Formula; Case; Functional; Remark; ΔE relative to the m-phase film [meV per formula unit]
ZrO2 in the tetragonal P42/nmc structure with Mg replacing 6.25% of the cations, charge-balanced by vacancies on 3.12% of the O sites; epitaxial constraint: polar phase (111), biaxial strain +2%, orientation of lowest energy for this phase, 1 SQS, Zr30Mg2O62; HSE06 on r²SCAN+rVV10 geometries; "the same calculation in r2SCAN+rVV10 missed its lab check; the tetragonal cell is distorted, and is tetragonal only on average"; -14.6
Ca-substituted Pbca ZrO2 (antipolar orthorhombic), Ca/(all cations) = 6.25%, compensating O vacancy site fraction = 3.12%; epitaxial constraint: polar phase (111), biaxial strain +2%, orientation of lowest energy for this phase, 1 SQS, Zr30Ca2O62; r²SCAN+rVV10; not checked against measurements; -27.8